## α-cristobalite SiO2(101) surface with 4.9 single silanol groups per nm², band of the umbrella of CH3 bonded to Al (one mode per cell) at the reacting site after the step O-SiMe3* + AlMe2(OiPr) → O-AlMe(OiPr)* + SiMe4 (earlier: SiMe3(NMe2) binds at O-H and loses NMe2 as HNMe2), slab model with a cell area of 1.6 nm²
rev-vdW-DF2 results
remark: such values missed their lab check in r2SCAN+rVV10; the product may have lower forms
band position (harmonic approximation): 1199 1/cm